Computed values

According to r2SCAN, BaAl2SnO6 (I-42m) has an electron effective mass m* of 0.32 m₀. At the PBE level, HfO2PbS (P4/mmm) shows an electron effective mass m* of 0.17 m₀. According to PBE, O4TiZr (Pmmn) has an electron effective mass m* of 0.95 m₀. According to PBE, cubic AlCs3F6 ([111] axis strained uniaxially by +2%) has an electron effective mass m* of 0.44 m₀.